Calculated properties

1. GePt5 (C2/m), Al_i center: DFT (r2SCAN) (remark: with one Ge atom pushed out of its site) insertion voltage for a single Al atom 0.11 V, relaxation volume Ω_rel of an interstitial aluminum atom 21.2 Å³
2. InMg2N4Sb (Pmn21), Al_i center: DFT (r2SCAN) (remark: may include the filling of a band) insertion voltage for a single Al atom -0.78 V
3. Ag5Mg2Sn (Pbam), Al_i center: DFT (r2SCAN) insertion voltage for a single Al atom -0.47 V, relaxation volume Ω_rel of an interstitial aluminum atom 34.3 Å³, Al-induced change in net cell magnetic moment (one atom added) 0.00 Bohr magnetons
4. Ca2ScO3 (Immm), interstitial Al: DFT (r2SCAN) insertion voltage for a single Al atom -1.91 V, relaxation volume Ω_rel of an interstitial aluminum atom 42.0 Å³, Al-induced change in net cell magnetic moment (one atom added) 0.00 Bohr magnetons
5. Hf5N6Sc (C2/m), Al_i center: DFT (r2SCAN) (remark: with one N atom pushed out of its site) insertion voltage for a single Al atom -2.98 V, relaxation volume Ω_rel of an interstitial aluminum atom 24.4 Å³
6. CaSiF6 (Fm-3m), interstitial Al: DFT (r2SCAN) insertion voltage for a single Al atom -0.67 V, relaxation volume Ω_rel of an interstitial aluminum atom -18.1 Å³, Al-induced change in net cell magnetic moment (one atom added) 1 Bohr magnetons
7. hexagonal GePd2, Al_i center: DFT (r2SCAN) insertion voltage for a single Al atom 0.12 V, relaxation volume Ω_rel of an interstitial aluminum atom 19.2 Å³, Al-induced change in net cell magnetic moment (one atom added) 0.00 Bohr magnetons
8. Cd5SeTe4 (P3m1), Al_i center: r²SCAN+rVV10 (remark: with one Cd atom pushed out of its site, may include the filling of a band) insertion voltage for a single Al atom -0.57 V
9. Ti4GeN2 (Cmcm), interstitial Al: DFT (r2SCAN) (remark: with one N atom pushed out of its site) insertion voltage for a single Al atom -1.75 V, relaxation volume Ω_rel of an interstitial aluminum atom 23.9 Å³
10. GeSiTi (C2/c), Al_i center: DFT (r2SCAN) (remark: with one Si atom pushed out of its site) insertion voltage for a single Al atom -0.88 V, relaxation volume Ω_rel of an interstitial aluminum atom 23.8 Å³
11. GaMn4Ni15 (P4/mmm), Al_i center: DFT (r2SCAN) insertion voltage for a single Al atom -0.69 V, relaxation volume Ω_rel of an interstitial aluminum atom 20.8 Å³, Al-induced change in net cell magnetic moment (one atom added) -0.49 Bohr magnetons